Computed values

amorphous 3:1:2 indium-gallium-zinc oxide, O atom (bonded to 2 In and 2 Zn; 3.07 Å from the defect) at an O vacancy holding two H (charge 0; as two H on metals; the missing O was bonded to 1 In, 1 Ga and 2 Zn; nearest metals Zn at 1.9 Å, Ga at 1.9 Å, Zn at 2.2 Å, In at 2.8 Å and Ga at 3.4 Å) by r²SCAN (remark: such values missed their lab check; a learned potential made the glass) → nuclear quadrupole coupling constant C_Q of ¹⁷O -1.54 MHz, EFG asymmetry parameter η 0.45
dissociation of adsorbed CH3C(CH2)CH3 into CH3C(CH)CH3* and H* on Si-terminated TaSi2(10-12) by optB88-vdW//rev-vdW-DF2 (remark: not checked against measurements) → ΔE_rxn (species adsorbed separately) -0.16 eV